Computed values

r²SCAN+rVV10 gives an isolated slab with 8 metal-atom layers built from bulk ferroelectric Pca21 HfO$_{2}$ in the (101) orientation (polar axis c, with 2 H2O taken up on each face and 1 × (H⁺ taken off on the positive face and H⁺ added on the negative face) per 36 Å² cell) (remark: not checked against measurements) a cation layer 1 effective coordination number (layers numbered from the +P face) of 5.8, a cation layer 2 effective coordination number (layers numbered from the +P face) of 6.8, a cation layer 3 effective coordination number (layers numbered from the +P face) of 6.8, a cation layer 4 effective coordination number (layers numbered from the +P face) of 6.8, a cation layer 5 effective coordination number (layers numbered from the +P face) of 6.8 and a cation layer 6 effective coordination number (layers numbered from the +P face) of 6.8.